First-principles data

| Compound | Space group | System | Method | Result |
|---|---|---|---|---|
| AgCu2I4 | P-42m | +1% biaxial strain in the (110) plane | optB86b-vdW | density of states within about 0.2 eV of the Fermi level 0.790 states/eV per atom |
| HgO | No. 139 | - | LDA+SOC | density of states within about 0.2 eV of the Fermi level 0.369 states/eV per atom; mean Fermi velocity 3.188 10⁵ m/s |
| Sn4CuPd | No. 123 | - | PBEsol | density of states within about 0.2 eV of the Fermi level 0.372 states/eV per atom; shear modulus (Hill average) 17.59 GPa; Young's modulus (Hill average) 49.33 GPa; elastic constant C11 105.4 GPa; elastic constant C12 81.32 GPa; elastic constant C13 64.18 GPa |
| Ga2Cu3 | No. 164 | - | r2SCAN | density of states within about 0.2 eV of the Fermi level 0.242 states/eV per atom |